Computed values

Cl3 Tl1 (C2/m, no. 12) by r²SCAN+rVV10 -> average net Bader charge per Tl atom 1.39 e, average net Bader charge per Cl atom -0.46 e
SrB2Se4 (R-3) by r²SCAN+rVV10 -> average net Bader charge per Sr atom 1.58 e, average net Bader charge per B atom 1.04 e, average net Bader charge per Se atom -0.91 e
Pd1 Te3 Zr1 (P21/m, no. 11) by r²SCAN+rVV10 -> average net Bader charge per Pd atom -0.35 e, average net Bader charge per Zr atom 1.70 e, average net Bader charge per Te atom -0.45 e
Au1 Ca2 Si1 (R3m, no. 160) by r²SCAN+rVV10 -> average net Bader charge per Ca atom 1.03 e, average net Bader charge per Au atom -1.68 e, average net Bader charge per Si atom -0.38 e
In4 Ni4 Y3 (Immm, no. 71) by r2SCAN -> average net Bader charge per Y atom 1.62 e, average net Bader charge per Ni atom -1.01 e, average net Bader charge per In atom -0.20 e
CaAuCdIn (Cmc21) by r2SCAN -> average net Bader charge per Ca atom 1.40 e, average net Bader charge per Au atom -1.28 e, average net Bader charge per Cd atom -0.09 e, average net Bader charge per In atom -0.03 e
Co4 Mg1 O36 P12 (P1, no. 1) by r²SCAN+U -> average net Bader charge per Mg atom 1.77 e, average net Bader charge per Co atom 1.74 e, average net Bader charge per P atom 3.88 e, average net Bader charge per O atom -1.53 e
F6 Mo1 Pb1 Rb1 (Imma, no. 74) by r²SCAN+U -> average net Bader charge per Rb atom 0.93 e, average net Bader charge per Pb atom 1.62 e, average net Bader charge per Mo atom 2.15 e, average net Bader charge per F atom -0.78 e
Bi1 In2 Mg4 (Cmcm, no. 63) by r2SCAN -> average net Bader charge per Mg atom 1.28 e, average net Bader charge per In atom -1.67 e, average net Bader charge per Bi atom -1.78 e
Ga3 Mg8 Sn2 (Cmmm, no. 65) by r2SCAN -> average net Bader charge per Mg atom 1.49 e, average net Bader charge per Ga atom -2.12 e, average net Bader charge per Sn atom -2.79 e
Cu1 O8 P2 Sr2 (C2/m, no. 12) by r2SCAN -> average net Bader charge per Sr atom 1.70 e, average net Bader charge per Cu atom 1.24 e, average net Bader charge per P atom 3.86 e, average net Bader charge per O atom -1.54 e
K1 Mo2 O8 Tl1 (P-3m1, no. 164) by r2SCAN -> average net Bader charge per K atom 0.90 e, average net Bader charge per Tl atom 1.87 e, average net Bader charge per Mo atom 2.73 e, average net Bader charge per O atom -1.03 e
Se4 V3 (P63/m, no. 176) by r2SCAN -> average net Bader charge per V atom 1.32 e, average net Bader charge per Se atom -0.99 e
Ba2Ir2Sn (C2/c) by r2SCAN -> average net Bader charge per Ba atom 1.19 e, average net Bader charge per Ir atom -1.19 e, average net Bader charge per Sn atom 0.00 e
Nd2ThS5 (Pnma) by r2SCAN -> average net Bader charge per Nd atom 1.98 e, average net Bader charge per Th atom 2.37 e, average net Bader charge per S atom -1.27 e
Al9 Fe2 La1 (I41/amd, no. 141) by r2SCAN -> average net Bader charge per La atom 1.35 e, average net Bader charge per Fe atom -3.29 e, average net Bader charge per Al atom 0.58 e